DFT results

Crystal	Symmetry	Functional	Result
AgZn	Cmmm	DFT (r2SCAN)	smallest zinc–zinc separation d_min 2.67 Å; minimum Ag–Zn interatomic distance 2.73 Å
Rb3U3SnSe8	R-3m	r2SCAN+rVV10	volume per atom 33.0 Å^3/atom
Sr2In3Sn	Cm	DFT (r2SCAN)	imaginary dielectric function ε_2 (interband only) at 3 eV 15; imaginary dielectric function ε_2 (interband only) at 5 eV 4.3
C12H12CoO6	P21/c	r2SCAN+rVV10	band-gap shift per unit pressure -109 meV/GPa; computed ∂E_g/∂(ln V) 2.06 eV; computed logarithmic volume derivative of the minimum direct bandgap 1.96 eV; logarithmic derivative of the magnetic moment with respect to volume -0.01; bulk modulus (K) 18.8 GPa
Rb2Pt(IO3)6	R-3	DFT (r2SCAN)	band-gap shift per unit pressure 27.6 meV/GPa; computed ∂E_g/∂(ln V) -0.77 eV; computed logarithmic volume derivative of the minimum direct bandgap -0.74 eV; bulk modulus (K) 27.9 GPa
Nb4V3Mo4	C2/m	DFT (r2SCAN)	average Nb Bader charge 0.26 e; average V Bader charge 0.50 e; average Mo Bader charge -0.64 e
NiPd2Bi4	C2/m	DFT (r2SCAN)	shear modulus μ 26.6 GPa; modulus of elasticity in tension 71.6 GPa; Poisson's ratio ν 0.35; crystallographic density D_x 11.2 g/cm^3; bulk modulus (K) 77.5 GPa; elastic anisotropy index Aᵁ 1.4
Cs2Ca2NpO6	C2/m	hybrid DFT (HSE06)	computed smallest valence-to-conduction band separation at the same k-point 4.25 eV
KCuAm2Se4	Cmcm	r2SCAN+rVV10	DOS at E_F 0.64 per eV per atom
Ba2Pt3O8	R-3m	r2SCAN shifted to the HSE06 gap	static refractive index n(0) 2.22; ε_inf 4.92; real part of the complex refractive index at 589 nm 2.34; static electronic birefringence 0.245; birefringence value (Δn) at λ = 589 nm 0.332; photon energy hν at the 1 per micron onset of direct absorption 2.99 eV
Ac2MgN2Br2	I4/mmm	r2SCAN+rVV10 shifted to the HSE06 gap	static refractive index n(0) 2.31; ε_inf 5.33; real part of the complex refractive index at 589 nm 2.41; static electronic birefringence 0.106; birefringence value (Δn) at λ = 589 nm 0.120; photon energy hν at the 1 per micron onset of direct absorption 3.10 eV
LaRh2GeN	Cmcm	DFT (r2SCAN)	ρλ figure of merit along the worst transport axis 19.2 ×10⁻¹⁶ Ω m²
CrMnFeSb	F-43m	DFT (r2SCAN)	magnetic moment on the chromium atom -3.10 Bohr magnetons; magnetic moment on the manganese atom 3.64 Bohr magnetons; magnetic moment on the iron atom 1.66 Bohr magnetons; magnetic moment on the antimony atom 0.05 Bohr magnetons
L12 Mn3Ir	Pm-3m	DFT (r2SCAN)	imaginary dielectric function ε_2 (interband only) at 0.5 eV 22; imaginary dielectric function ε_2 (interband only) at 0.75 eV 24; imaginary dielectric function ε_2 (interband only) at 1 eV 19; imaginary dielectric function ε_2 (interband only) at 1.25 eV 26; imaginary dielectric function ε_2 (interband only) at 1.5 eV 40; imaginary dielectric function ε_2 (interband only) at 2 eV 33
Sr6CdZr(BO3)6	R-3	DFT (r2SCAN)	2p orbital population per O atom (occupied states) 5.1; normalized first moment of the occupied O 2p projected density of states about the VBM -2.37 eV
Pd4Pt4Te	I4/mmm	DFT (r2SCAN)	density of states at the Fermi level with spin-orbit coupling 0.90 per eV per atom
Ac2SiCl2	P-3m1	r2SCAN+rVV10	minimum Ac–Cl interatomic distance 3.07 Å; minimum Ac–Si interatomic distance 3.21 Å
Cs2K4Cu2O5	C2/m	DFT (r2SCAN)	m*_DOS (electrons) 16 mₑ; effective density of states in the conduction band at 300 K 1.6e+21 cm⁻³; energy of the next same-spin conduction band above the lowest conduction band 1.27 eV; m_h* 14 mₑ; density-of-states mass m_d* for holes 16 mₑ; effective density of states at the valence band edge at 300 K 1.7e+21 cm⁻³
Hf3V4Fe2	P-1	DFT (r2SCAN)	density of states at the Fermi level with spin-orbit coupling 0.69 per eV per atom; cohesive energy including spin-orbit coupling 5.22 eV/atom
CaAg4Cl6	Cm	r2SCAN+rVV10	m*_h,a 0.78 mₑ; m*_h,b 18 mₑ; effective hole mass along the ab-plane normal 35 mₑ
LaFe5Ga7	Imm2	DFT (r2SCAN)	volume per atom 15.2 Å^3/atom
EuThF6	Cmme	r2SCAN shifted to the HSE06 gap	photon energy hν at the 1 per micron onset of direct absorption 3.48 eV; computed onset energy in excess of the band gap E_g 0.07 eV; photon energy hν at the 10 per micron onset of direct absorption 3.62 eV; direct absorption coefficient at 589 nm 0.00 per μm; theoretical maximum power conversion efficiency of a 0.5 μm thick solar cell from direct absorption 1.3 %
Sr4IrZn3	Pmm2	DFT (r2SCAN)	imaginary dielectric function ε_2 (interband only) at 3 eV 6.4; imaginary dielectric function ε_2 (interband only) at 5 eV 3.1
CdGaAlS4	I-4	hybrid DFT (HSE06)	computed smallest valence-to-conduction band separation at the same k-point 3.57 eV; computed SOC-corrected band gap 3.56 eV
Ag2VCl5	Imm2	r2SCAN+U+rVV10	total magnetic moment per atom 0.00 μB/atom
orcelite (Ni5As2)	-	DFT (r2SCAN)	average Ni Bader charge 0.09 e; average As Bader charge -0.24 e
LaAu2GaAl	P4/nmm	DFT (r2SCAN)	unscreened plasma frequency 4.87 eV; rms electron group velocity at E_F 5.83 ×10⁵ m/s; figure of merit ρ_0λ 12.9 ×10⁻¹⁶ Ω m²; lowest Drude plasma frequency 3.19 eV; max. plasma freq. 5.53 eV; electrical resistivity times electron mean free path (ρ·λ) for transport along the best axis 10.4 ×10⁻¹⁶ Ω m²
C18H14N2	P21	r2SCAN+rVV10	VB1–VB2 splitting 0.00 eV
Cu3ScSe3	R-3	DFT (r2SCAN)	volume per atom 18.5 Å^3/atom
FrPd2O3	R-3m	DFT (r2SCAN)	average Fr Bader charge 0.89 e; average Pd Bader charge 0.97 e; average O Bader charge -0.94 e
Co3NbO8	Cc	r2SCAN+U	maximum spin moment within an atomic sphere 1.02 Bohr magnetons; mean spin-splitting energy over the uppermost 1 eV of the occupied bands 0.023 eV; avg. spin splitting (CBM to CBM + 1 eV) 0.049 eV; energy of the most stable non-altermagnetic spin configuration with respect to the most stable altermagnetic one 0.0 meV per magnetic atom
MnV4S8	P63/mmc	DFT (r2SCAN)	mean Mn Bader volume 10.9 Å3; mean V Bader volume 9.1 Å3; mean S Bader volume 21.9 Å3